DFT results

the aqueous oxidation of the Si-As bond of SiH2(OH)-AsH2 (a cluster model of arsenic-doped silicon) by H2O2 with HCl, 3 further explicit waters, etchant at 1 mol/L, its parts already together, multistep oxidation by ωB97M-V/C-PCM//B3LYP-D4 (remark: this method missed its lab check) => Δ‡G at 25 °C (greatest increase from the reactants or any preceding local minimum) 83.3 kJ/mol, log10(k_Eyring/s⁻¹) per bond at 25 °C with 1 mol/L pre-associated etchant -1.8
reaction Ru(chd)(CO)3* → Ru(cyclo[CH2CHCHCHCHCH])(CO)3* + H* on Al-terminated RuAl(100) precovered with 1.2 chd per nm², 1.61 nm² cell, chd: 1,3-cyclohexadiene by r2SCAN+rVV10//rev-vdW-DF2 (remark: the same calculation in rev-vdW-DF2 missed its lab check on clean surfaces' barriers; any barrier to entering the layer is left out) => saddle-point energy with respect to the gaseous reactant 0.09 eV
ML NbOCl2 (structure type: NbOI2), εxx = εyy = -2%, geometry optimized from a polar structure by LDA (remark: not checked against measurements; it has no polar well) => valence band maximum with respect to the top-surface vacuum level -6.081 eV, conduction band minimum relative to the top vacuum level -5.508 eV
β-Si3N4 (space group P63/m), Bi on Si's site, charge -1, Bi relaxed off the site, like an interstitial beside a vacancy by HSE (remark: its small supercell probably lowers the symmetry) => interatomic distance between Bi and the closest of the nitrogen atoms neighboring it or its unrelaxed position 2.15 Å, Bi–N stretching force constant for the nearest N among the neighbors of Bi and of its initial site 11.4 eV/Å², Bi–N distance for the 2nd to 3rd nearest N atoms among the neighbors of Bi and of its initial site 2.18 Å, longitudinal force constant between Bi and each of the 2nd to 3rd nearest N atoms neighboring it or its starting site 9.7 eV/Å², d(Bi–N) for the 4th closest N atom among the neighbours of Bi and of its initial site 3.64 Å, Bi–N stretching force constant for the 4th nearest N among the neighbors of Bi and of its initial site -0.9 eV/Å²